Computed values

## Y2Ni4PtAs3 in P-4m2
DFT-r2SCAN results
density ρ: 8.71 g/cm³

## AuRhF6 in C2/m
r2SCAN+rVV10 results
density ρ: 6.75 g/cm³

## Pb5(PO4)3Br in P63/m
DFT-r2SCAN results
density ρ: 7.13 g/cm³

## TlPu2Cl6 in P-31m
r2SCAN+rVV10 results
density ρ: 5.07 g/cm³

## LiTe3 in Im-3m
r2SCAN+rVV10 results
density ρ: 5.72 g/cm³
expt.: LiTe3 (trigonal, P-3c1): density = 5.53 g/cm³ (X-ray density)

## C13H17NO in P21
r2SCAN+rVV10 results
density ρ: 1.27 g/cm³

## Sc2Rh in I4/mcm
DFT-r2SCAN results
density ρ: 5.34 g/cm³

## SrSnSeS in Pmm2
r2SCAN+rVV10 results
density ρ: 4.70 g/cm³

## Sc3Zn3Ga in Imm2
DFT-r2SCAN results
density ρ: 5.18 g/cm³

## Ge64O in P-43m
DFT-r2SCAN results
density ρ: 5.27 g/cm³

## LaNi2GaSb in P4/nmm
DFT-r2SCAN results
density ρ: 7.95 g/cm³

## BaPd2SnSb in P21/m
DFT-r2SCAN results
density ρ: 8.05 g/cm³

## Sm3IrO7 in Pm
DFT-r2SCAN results
density ρ: 8.39 g/cm³